| Crystal | Space group | Functional | Result |
|---|---|---|---|
| starovaite (Cu5KO13V3) | - | r2SCAN+U | mean Bader charge (K) 0.88 e; mean Bader charge (Cu) 1.28 e; mean Bader charge (V) 2.27 e; mean Bader charge (O) -1.08 e |
| CaNiRu | Imma, No. 74 | DFT-r2SCAN | unscreened plasma energy of free electrons 4.81 eV; least unscreened plasma energy over polarisations 3.20 eV; lowest plasmon 10.23 eV; plasmonic quality −ε1/ε2 at 633 nm 0.37; sunlight absorbed by an opaque piece 36 %; daylight through a 10 nm film 22 % |
| B3InO6 | Ibam, No. 72 | DFT-r2SCAN | mean Bader charge (In) 2.11 e; mean Bader charge (B) 2.44 e; mean Bader charge (O) -1.57 e |
| CsCuHfS3 | Cmcm, No. 63 | DFT-r2SCAN | distance to the next valence band 0.31 eV |
| CaLaRh2 | P4/mmm | DFT-r2SCAN | width of hyperbolic range 0.00 eV; mean interband ε2 from 800 to 2500 nm 29 |
| C24H14N2 | P21, No. 4 | r2SCAN+rVV10 shifted to the HSE06 gap | refractive index at long wavelengths 1.97; electronic permittivity 3.87; refractive index at 589 nm 2.12; birefringence at long wavelengths 0.356; birefringence at 589 nm 0.449; Abbe number 6.3 |
| Sc3InP | Pm-3m | DFT-r2SCAN | nearest neighbours (Sc–P) 2.44 Å; nearest neighbours (Sc–In) 3.45 Å |
| AgAl4Ga | P21/m, No. 11 | DFT-r2SCAN | states at the Fermi level per eV per atom of its element (Ag 4d) 0.080; states at the Fermi level per eV per atom of its element (Ga 4s) 0.14; states at the Fermi level per eV per atom of its element (Ga 4p) 0.24; states at the Fermi level per eV per atom of its element (Al 3p) 0.24 |
| Li12Na3O16RbSi4 | I4/m, No. 87 | r2SCAN with spin–orbit coupling | valence spin splitting 0.00 meV; valence spin splitting coefficient α 0.00 eV Å; conduction spin splitting 0.00 meV; conduction spin splitting coefficient α 0.00 eV Å |
| N3Sn3Y4Zr2 | C2/c, No. 15 | DFT-r2SCAN | computed band gap with spin-orbit coupling 0.00 eV |
| Cl5CrKMn | C2/c, No. 15 | DFT-HSE06 | computed least direct gap 3.14 eV |
| AgNi2Te3 | P-3m1, No. 164 | DFT-r2SCAN | states at the Fermi level per eV per atom of its element (Ag 4d) 0.026; states at the Fermi level per eV per atom of its element (Ni 3d) 0.17; states at the Fermi level per eV per atom of its element (Te 5s) 0.008; states at the Fermi level per eV per atom of its element (Te 5p) 0.23 |
| La4AuAl3 | P4/mmm | DFT-r2SCAN | mean Bader basin volume (La) 24.8 Å³; mean Bader basin volume (Au) 30.5 Å³; mean Bader basin volume (Al) 29.9 Å³ |
| beta-cesium tin bromide | - | r2SCAN+rVV10 | mean electron effective mass 0.18 m_e |
| Be26LaU | F432, No. 209 | DFT-r2SCAN | site moments (U) 2.23 μB |
| As2MnMo | Pmn21, No. 31 | DFT-r2SCAN | log moment slope with log volume 1.06; hydrostatic bulk modulus 118 GPa |
| LaPPt | P63/mmc, No. 194 | DFT-HSE06 | computed band gap with spin-orbit coupling 0.00 eV |
| Ba2CaPd4Sb3 | P-4m2, No. 115 | r2SCAN+rVV10 | interband ε2 (0.5 eV) 36; interband ε2 (0.75 eV) 26; interband ε2 (1 eV) 16; interband ε2 (1.25 eV) 13; interband ε2 (1.5 eV) 18; interband ε2 (2 eV) 10 |
| yttrium sulfide (Y2S3) | R-3c, No. 167 | r2SCAN+rVV10 | electron mass (in the ab plane) 0.90 m_e; electron mass (along c) 1.5 m_e |
| Ca2Ga4La | Immm, No. 71 | DFT-r2SCAN | states at the Fermi level 0.50 per eV per atom |
| Fe2InPd8 | C2/m, No. 12 | DFT-r2SCAN | nearest neighbours (Fe–Pd) 2.60 Å; nearest neighbours (Pd–In) 2.71 Å |
| Zr5Cu4Zn | P4/mmm | DFT-r2SCAN | formation energy -0.15 eV/atom |
| half-Heusler NiPbTi | F-43m, No. 216 | r2SCAN with spin–orbit coupling | valence split off energy 0.058 eV; valence spin splitting 0.00 meV; conduction spin splitting 24 meV; conduction spin splitting coefficient α 0.41 eV Å |
| Ga3Ge | Fm-3m, No. 225 | DFT-r2SCAN | absorption of a small sphere in water (400 to 700 nm) 1.7 μm²/μm³; absorption of a small sphere in water (700 to 1350 nm) 0.76 μm²/μm³ |
| Hf3Ni2Ta | Fmm2, No. 42 | DFT-r2SCAN | volume 17.0 Å³/atom |
| AgMg7 | I4/mmm, No. 139 | DFT-r2SCAN | field gradient Vzz (Ag) 0.55 ×10²¹ V/m²; field gradient's asymmetry (Ag) 0.00 |
| C2H5ClN6PbS | P21/c, No. 14 | r2SCAN+rVV10 | energy above hull 268 meV/atom; cohesive energy 4.09 eV/atom; density 3.36 g/cm³; formation energy with spin-orbit coupling -0.111 eV/atom |
| Co3Sn7 | Im-3m, No. 229 | DFT-r2SCAN | electrons per atom (filled shells, Co 3d) 8.1; band centre from the Fermi level (filled shells, Co 3d) -1.84 eV; electrons per atom (filled shells, Sn 5s) 1.5; band centre from the Fermi level (filled shells, Sn 5s) -7.55 eV; electrons per atom (filled shells, Sn 5p) 2.6; band centre from the Fermi level (filled shells, Sn 5p) -3.98 eV |
| K2Sc2Te6Zr | C2/m, No. 12 | r2SCAN+rVV10 | distance to the next valence band 0.00 eV |
| Ge6MnSe8 | R-3, No. 148 | r2SCAN+rVV10 | shear modulus 15.2 GPa; Young's modulus 38.4 GPa; Poisson ratio 0.27; density 5.04 g/cm³; hydrostatic bulk modulus 22.8 GPa; universal anisotropy index 4.8 |
| ScZnGa2 | P4/mmm | DFT-r2SCAN | states at the Fermi level per eV per atom of its element (Sc 3d) 0.54; states at the Fermi level per eV per atom of its element (Zn 3d) 0.011; states at the Fermi level per eV per atom of its element (Ga 4s) 0.023; states at the Fermi level per eV per atom of its element (Ga 4p) 0.19 |
| RbSmGeSe4 | P212121 | r2SCAN+rVV10 | mean electron effective mass 1.00 m_e |